Computed values

We ran DFT-r2SCAN on ErAgSn (P6$_3$mc, #186) (remark: 4f moments left out) and found that its total magnetic moment per atom is 0.00 μB per atom. We ran DFT-r2SCAN on Ba$_8$Bi$_3$AsSe$_2$ (P1, #1) and found that its volumetric mass density is 5.86 g/cc, its decomposition energy ΔE$_d$ (compound minus competing phases) is 11 meV per atom and its E$_{coh}$ is 3.76 eV per atom.